First-principles data

1. amorphous InGaZnO_x (In/Ga/Zn molar ratio 5/1/6), In atom (with a share of the trapped electrons; neighbours O at 2.13, 2.17 and 2.25 Å; nearest metal Zn at 2.64 Å; 1.4 Å from the defect) at an O vacancy (charge 0; the missing O was bonded to 2 In and 2 Zn; nearest metals In at 1.4 Å, Zn at 2.2 Å, Zn at 2.6 Å, Zn at 2.6 Å and In at 2.7 Å): HSE06 on r²SCAN geometries (remark: such values missed their lab check, which had only other elements; a learned potential made the glass; the sign means little, as η is near 1) ¹¹⁵In C_Q 263 MHz, electric field gradient asymmetry parameter 0.97
2. low-density amorphous InGaZnO4 (5.24 g/cm³), In atom (bonded to 5 O; 3.91 Å from the defect) at interstitial H (charge -1; as H on metal; nearest metals Zn at 1.8 Å, In at 1.9 Å, In at 2.8 Å, Ga at 2.8 Å and In at 3.1 Å): LAK on r²SCAN geometries (remark: such values missed their lab check, which had only other elements; a learned potential made the glass; usually not the lowest form at this charge) ¹¹⁵In C_Q 254 MHz
3. amorphous InGaZnO_x (In/Ga/Zn molar ratio 5/1/3), In atom (bonded to 5 O; to 6 O without the defect; 2.45 Å from the defect) at an O vacancy (charge 0; the missing O was bonded to 3 In and 1 Zn; nearest metals Zn at 1.6 Å, In at 2.0 Å, In at 2.2 Å, In at 2.4 Å and In at 3.6 Å): HSE06 on r²SCAN geometries (remark: such values missed their lab check, which had only other elements; a learned potential made the glass; it may ionize in a larger cell) ¹¹⁵In C_Q 176 MHz
4. a-In-Zn-O (cation ratio In:Zn = 1:3), In atom (bonded to 6 O; 3.65 Å from the defect) at interstitial H (charge -1; as a hydroxyl; nearest metals Zn at 2.3 Å, Zn at 2.5 Å, Zn at 2.6 Å, In at 2.7 Å and Zn at 3.0 Å): HSE06 on r²SCAN geometries (remark: such values missed their lab check, which had only other elements; a learned potential made the glass; it may ionize in a larger cell; metals trap two of the electrons, and in HSE06 such forms are almost never as stable as charge +1) ¹¹⁵In C_Q 197 MHz
5. a-In-Zn-O (cation ratio In:Zn = 5:1), In atom (bonded to 6 O; to 5 O without the defect; 2.59 Å from the defect) at interstitial H (charge -1; as a hydroxyl; nearest metals In at 2.5 Å, In at 2.6 Å, In at 2.6 Å, In at 2.7 Å and In at 3.0 Å): HSE06 on r²SCAN geometries (remark: such values missed their lab check, which had only other elements; a learned potential made the glass; it may ionize in a larger cell; metals trap two of the electrons, and in HSE06 such forms are almost never as stable as charge +1; includes a lasting rearrangement of the glass) ¹¹⁵In C_Q -244 MHz
6. amorphous InGaZnO_x (In/Ga/Zn molar ratio 4/2/3), In atom (with a share of the trapped electrons; neighbours O at 2.10, 2.11 and 2.16 Å; nearest metal Zn at 2.65 Å; 2.86 Å from the defect) at interstitial H (charge -1; as a hydroxyl; nearest metals In at 2.6 Å, In at 2.8 Å, Zn at 2.8 Å, In at 2.9 Å and Zn at 3.0 Å): HSE06 on r²SCAN geometries (remark: such values missed their lab check, which had only other elements; a learned potential made the glass; it may ionize in a larger cell; metals trap two of the electrons, and in HSE06 such forms are almost never as stable as charge +1) ¹¹⁵In C_Q -271 MHz, electric field gradient asymmetry parameter 0.56
7. a-In-Ga-O (cation ratio In:Ga = 1:1), In atom (bonded to 4 O; 3.57 Å from the defect) at an O vacancy (charge 0; the missing O was bonded to 3 In; nearest metals In at 1.8 Å, In at 2.0 Å, In at 2.0 Å, Ga at 3.2 Å and In at 3.6 Å): r²SCAN (remark: such values missed their lab check, which had only other elements; a learned potential made the glass; the sign means little, as η is near 1) ¹¹⁵In C_Q 286 MHz, electric field gradient asymmetry parameter 0.95
8. amorphous In-Ga-Zn oxide (In:Ga:Zn = 10:1:1), In atom (bonded to 6 O; 2.24 Å from the defect) at an O vacancy (charge +2; the missing O was bonded to 3 In and 1 Zn; nearest metals Zn at 2.1 Å, In at 2.2 Å, In at 2.3 Å, In at 2.3 Å and Ga at 3.4 Å): r²SCAN (remark: such values missed their lab check, which had only other elements; a learned potential made the glass) ¹¹⁵In C_Q 226 MHz, electric field gradient asymmetry parameter 0.42
9. amorphous-phase In2O3, In atom (bonded to 5 O at 2.09 to 2.16 Å), pristine structure from quench run 4: r²SCAN with semicore states (remark: such values missed their lab check, which had only other elements; a learned potential made the glass) ¹¹⁵In C_Q 243 MHz
10. amorphous In-Ga-Zn oxide (In:Ga:Zn = 3:1:1), In atom (bonded to 6 O at 2.09 to 2.57 Å), defect-free, quenched sample 3: LAK on r²SCAN geometries (remark: such values missed their lab check, which had only other elements; a learned potential made the glass) ¹¹⁵In C_Q 100 MHz
11. a-In-Ga-O (cation ratio In:Ga = 3:1), In atom (with a share of the trapped electrons; neighbours O at 2.16, 2.26, 2.29 and 2.44 Å; nearest metal Ga at 2.71 Å; 1.89 Å from the defect) at an O vacancy (charge 0; the missing O was bonded to 1 In and 2 Ga; nearest metals Ga at 1.5 Å, In at 1.9 Å, Ga at 2.4 Å, Ga at 2.7 Å and Ga at 3.5 Å): LAK on r²SCAN geometries (remark: such values missed their lab check, which had only other elements; a learned potential made the glass) ¹¹⁵In C_Q -252 MHz, electric field gradient asymmetry parameter 0.81
12. amorphous In-Ga-Zn oxide (In:Ga:Zn = 4:1:1), In atom (bonded to 5 O; 2.56 Å from the defect) at interstitial H (charge -1; as a hydroxyl; nearest metals Ga at 2.3 Å, In at 2.4 Å, In at 2.6 Å, Zn at 2.7 Å and In at 2.7 Å): HSE06 on r²SCAN geometries (remark: such values missed their lab check, which had only other elements; a learned potential made the glass; metals trap two of the electrons, and in HSE06 such forms are almost never as stable as charge +1) ¹¹⁵In C_Q -330 MHz
13. a-In-Zn-O (cation ratio In:Zn = 1:1), In atom (bonded to 5 O; 3.82 Å from the defect) at an O vacancy (charge +2; the missing O was bonded to 3 In and 2 Zn; nearest metals In at 2.0 Å, In at 2.4 Å, Zn at 2.5 Å, Zn at 2.7 Å and In at 2.7 Å): HSE06 on r²SCAN geometries (remark: such values missed their lab check, which had only other elements; a learned potential made the glass) ¹¹⁵In C_Q -469 MHz
14. amorphous InGaZnO_x (In/Ga/Zn molar ratio 2/1/1), In atom (bonded to 6 O; 3.88 Å from the defect) at interstitial H (charge -1; as H on metal; nearest metals In at 1.9 Å, In at 2.0 Å, Ga at 3.2 Å, Ga at 3.3 Å and In at 3.3 Å): HSE06 on r²SCAN geometries (remark: such values missed their lab check, which had only other elements; a learned potential made the glass; usually not the lowest form at this charge) ¹¹⁵In C_Q 332 MHz
15. amorphous In-Ga-Zn oxide (In:Ga:Zn = 1:2:1), In atom (bonded to 6 O; 2.62 Å from the defect) at interstitial H (charge -1; as a hydroxyl; nearest metals In at 2.6 Å, Ga at 2.6 Å, In at 2.6 Å, Ga at 2.9 Å and Ga at 3.3 Å): LAK on r²SCAN geometries (remark: such values missed their lab check, which had only other elements; a learned potential made the glass; metals trap two of the electrons, and in HSE06 such forms are almost never as stable as charge +1; includes a lasting rearrangement of the glass; the sign means little, as η is near 1) ¹¹⁵In C_Q -61 MHz